We ran HSE06@PBE on the (001) surface of ZnWO4 (P2/c) (7.4 Å film) and found that its ionisation energy is 8.87 eV. We ran HSE on a (111)-oriented surface of diamond cubic silicon (H-passivated thin film, t = 19.0 Å) and found that its ionisation energy is 5.10 eV. When a (110)-oriented surface of MgCdO₂ (P4/mmm) (slab thickness = 4.6 Å) is calculated with GGA-PBE, the ionisation energy is 4.29 eV. When a two-dimensional crystal of boron arsenide (P6₃/mmc) (N = 2 layers) is calculated with r²SCAN, the ionisation energy is 5.19 eV. When a sheet of BN (Fmm2) (1 layer) is calculated with rSCAN, the ionisation energy is 6.12 eV. We ran PBE+D3(BJ) on a (112̄0)-oriented surface of norsethite BaMgC₂O₆ (R3̄m) (slab thickness = 7.6 Å) and found that its ionisation energy is 6.35 eV. We ran GGA-PBE on a (110)-oriented surface of Mg₂CdZnO₄ (P4mm) (slab thickness = 4.4 Å) and found that its ionisation energy is 5.11 eV. When a (110)-oriented surface of wakefieldite (yttrium orthovanadate) (slab thickness = 10.1 Å) is calculated with RPBE, the ionisation energy is 7.41 eV. When a (111)-oriented surface of diamond (carbon) (H-passivated thin film, t = 4.1 Å) is calculated with GGA-PBEsol, the ionisation energy is 3.93 eV. When a (112̄0)-oriented surface of Hg₂Zn₂Se₂TeS (R3m) (slab thickness = 6.4 Å) is calculated with GGA-PBE, the ionisation energy is 5.51 eV. When a (10-10) film of GaN (about 8 Å thick, with Al for the outermost Ga) is calculated with DFT-LDA, the ionisation energy is 5.71 eV. We ran revPBE+D3(BJ) on a two-dimensional crystal of PbSnO₂ (P4/nmm) (N = 2 layers) and found that its ionisation energy is 4.94 eV.